At the PBEsol ΔSCF on r²SCAN+rVV10 geometries level, an O atom (in CH3O2; bonded to C, and to Si of the surface) of reacted HCOOH (turned into CH3O2 (with H from the slab, on Si)) on Si(110):H with a single H on every topmost Si atom (coverage 0.80 per nm²) (remark: other products may be lower) shows an O 1s BE (vs. E_vac of the adsorbate-free surface, one-point calibration to experiment) of 536.48 eV.
At the CCSD(T)//ωB97X-D3(BJ) level, the gas-phase dissociative electron attachment e⁻ + SiCl(OMe)3 → SiCl(OMe)2 + OCH3⁻ (remark: not checked against measurements) shows a thermochemical threshold at 0 K of 3.80 eV.